## the reaction (CH3)2NNH2* → CH3N(CH2)NH2* + H* on Mo(110) precovered with 10.7 F per nm², 1.12 nm² cell
RPBE//rev-vdW-DF2 results
remark: the layer rearranges into a higher form than its reference, and a lower one may exist; the layer has a lower arrangement that the search missed; the barrier may be too high, as the path starts above the reactants' lowest state
Ea from the adsorbed reactant: 0.93 eV

## RuCl2(CO)3* → RuCl2(CO)2* + CO* on C2H5-precovered Ru(0001) (3.9 C2H5/nm²), slab area 1.02 × 10⁻¹⁴ cm² per cell
r2SCAN+rVV10//rev-vdW-DF2 results
remark: the same calculation in rev-vdW-DF2 missed its lab check on clean surfaces' barriers
Ea from the adsorbed reactant: 0.36 eV
transition-state energy relative to the gas-phase reactant: -4.37 eV
ETS(covered) − ETS(clean), both relative to the gas phase: 0.85 eV